- cubic PdGaSn [F-43m, cubic], (111) surface: r²SCAN (remark: on the Ga side of (111), O next to Ga, H to Ga and Pd) E_ads(dissociated H2O, adjacent fragments, r2SCAN) -0.35 eV
- VCrIr2 [P4/mmm], (111) surface: r²SCAN (remark: on (111), O next to Cr and V, H to Cr, Ir and V) E_ads(dissociated H2O, adjacent fragments, r2SCAN) -1.91 eV
- trigonal Ni2ZnSi2 [P-3m1, trigonal], (0001) surface: r²SCAN (remark: on (0001), O next to Si, H to Ni and Si) E_ads(dissociated H2O, adjacent fragments, r2SCAN) -1.25 eV
- Hf4Fe4Ge7 [I4/mmm], (110) surface: r²SCAN (remark: on the HfGe2 side of (110), next to Hf) E_ads(dissociated H2O, adjacent fragments, r2SCAN) -2.49 eV
- ScTi4N5 [Immm], (010) surface: r²SCAN (remark: on (010), O next to Sc, H to N) E_ads(dissociated H2O, adjacent fragments, r2SCAN) -0.81 eV
- tetragonal HfTiN2 [P4/mmm, tetragonal], (110) surface: r²SCAN (remark: on (110), O next to Hf, H to N) E_ads(dissociated H2O, adjacent fragments, r2SCAN) -1.00 eV
- tetragonal Nb2FeB2 [P4/mbm, tetragonal], (201) surface: r²SCAN (remark: on (201), O next to Fe and Nb, H to B and Nb) E_ads(dissociated H2O, adjacent fragments, r2SCAN) -2.35 eV
- cubic MgIn3 [Pm-3m, cubic], (111) surface: r²SCAN (remark: on (111), next to In and Mg) E_ads(dissociated H2O, adjacent fragments, r2SCAN) -0.33 eV